compound  space group  theory  volume per atom [Å³/atom]
TaRhPt  P63/mmc  revTPSS  15.4